orthorhombic Cu3AsS4, iron incorporated on the copper sublattice (site 1 of 2), on 1 of 12 sublattice sites / GGA-PBEsol / energy of substitution: 0.3 eV
La3CuSiS7 in P63, Bi substituting for S (site 2 of 3), 1 in 14 / SevenNet-l3i5 (machine-learned potential) / energy of substitution: 3.7 eV
USbS in P4/nmm, #129, titanium incorporated on the uranium sublattice, on 1 of 8 sublattice sites / r²SCAN (remark: doubtful: it includes the strain energy of another functional's geometry) / energy of substitution: 1.9 eV
LaBaF5 in C2/c, #15, yttrium incorporated on the barium sublattice, on 1 of 6 sublattice sites / GGA-PBEsol / energy of substitution: 2.7 eV